Calculated properties

At the revPBE0 level, half-Heusler TiPdGe (remark: without LO-TO splitting) shows a highest zone-center phonon frequency of 248 cm⁻¹.